Computed values

[DFT (PBEsol)] CuRbTe (P-6m2, hexagonal): formation energy = -0.54 eV/atom
[revTPSS] ZnAuSr (Imma, orthorhombic) (remark: doubtful: it includes the strain energy of another functional's geometry): formation energy = -0.37 eV/atom